* ZrPt3S3Se5 [Pm]: rVV10 bulk modulus 42 GPa
* Ga3AlP2Sb2 [R3m]: PET-OMat-S (machine-learned potential) bulk modulus 56 GPa
* TaNbCN [Pmm2]: DFT (PBEsol) bulk modulus 320 GPa
* Ta3Ti3CN2 [P3m1]: PET-OMAD-S (machine-learned potential) bulk modulus 205 GPa
* VNb2TaC4 (vanadium niobium tantalum carbide) [Pmmm]: DFT (PBEsol) bulk modulus 321 GPa
* ScZn2SbSO5 [P1]: DFT (PBEsol) bulk modulus 149 GPa
* Cs2CaH2F2 [I4/mmm]: BEEF-vdW bulk modulus 20 GPa
* MgZn2Se3 (magnesium zinc selenide) [Cm]: DFT (PBEsol) bulk modulus 58 GPa
* CrIrSe [Cmcm]: rVV10 bulk modulus 66 GPa
* Ag2ZnZrTe4 (silver zinc zirconium telluride) [I-4]: DFT (PBEsol) bulk modulus 48 GPa
* Sc2InAlN4 (scandium indium aluminum nitride) [P3m1]: DFT (PBEsol) bulk modulus 148 GPa
* intermetallic Ti6RhNi [Pm-3]: DFT (PBEsol) bulk modulus 152 GPa
* TaSiC2 [P63mc]: DFT (PBEsol) bulk modulus 208 GPa
* intermetallic TaW5 [Cmmm]: HSE06 hybrid DFT bulk modulus 309 GPa
* Ba2InSi3 (barium indium silicide) [Cm]: DFT (PBEsol) bulk modulus 38 GPa
* MnNi5 [Cmmm]: DFT (PBEsol) bulk modulus 209 GPa
* CdMg3SeTe3 [P3m1]: DFT (PBEsol) bulk modulus 39 GPa
* intermetallic SrCaPd2Zn [Imm2]: PET-OMat-S (machine-learned potential) bulk modulus 51 GPa
* Ta3C2 (tantalum carbide) [P4/mbm]: DFT (PBEsol) bulk modulus 304 GPa
* AlInAsBi [Pmm2]: DFT-LDA bulk modulus 52 GPa
* intermetallic ZrTaRu [I4mm]: DFT (PBEsol) bulk modulus 199 GPa
* KAuS (potassium gold sulfide) [Cmcm]: r2SCAN meta-GGA bulk modulus 19 GPa
* Mg2Pd3In [R-3m]: DFT (PBEsol) bulk modulus 111 GPa
* Cd4HgS4Te [Imm2]: Stillinger-Weber (force field) bulk modulus 58 GPa
* intermetallic AgAu3In8 [Pm-3m]: PET-OMAD-S (machine-learned potential) bulk modulus 64 GPa
* LaCuO3 (lanthanum copper oxide) [Ama2]: DFT (PBEsol) bulk modulus 125 GPa
* ordered Ba2.5Sr0.5Zn [I4/mmm]: HSE06 hybrid DFT bulk modulus 13 GPa
* Al2GeSe [I-42d]: DFT-LDA bulk modulus 63 GPa
* intermetallic CaCu4In [F-43m]: PET-OMAD-S (machine-learned potential) bulk modulus 92 GPa
* intermetallic HfPdZn4 [P4/mmm]: DFT (PBEsol) bulk modulus 123 GPa
* Zr2TiN (zirconium titanium nitride) [Immm]: DFT (PBEsol) bulk modulus 149 GPa
* K2Te5 [C2/m]: DFT (PBEsol) bulk modulus 20 GPa